formula & method & step-foot site energy referenced to the terrace [eV] \\
\hline
Sn monomer at a close-packed step on Cu(100) & r²SCAN+rVV10 & -0.440 \\
Mn monomer at a close-packed step on Au(100) & RPBE & -0.190 \\